DFT-r2SCAN run on W-site Ti at the symmetric tilt grain boundary with (114) boundary plane and [11̄0] tilt axis in C11b WSi₂, replacing the most tightly squeezed tungsten atom, one solute atom for every 0.82 nm² (remark: not checked against measurements) finished: impurity segregation energy with respect to a substitutional lattice site in bulk WSi₂ (negative if bound) = -0.09 eV
RPBE run on Ti substituting for Si at the coincidence interface of tetragonal WSi2(110) with Si-terminated 3C-SiC(111), one solute atom per 0.71 nm², matched at 4:9 surface cells, rotated by 0.2°, SiC strained by -1.7% and -2.5% (remark: not checked against measurements; an idealized interface, with no sites tried inside the SiC) finished: segregation energy at the most stable site, relative to a substitutional site in bulk WSi₂ (negative = favorable segregation) = -1.75 eV